ordered In0.25Ga0.25Al0.5P in Cm, -1.5% equibiaxial strain in (001) / DFT-PBEsol / static dielectric constant 11.7
W3Zn2CdAl6 in Fmmm / DFT-HSE06 / volume 15.2 Å³ per atom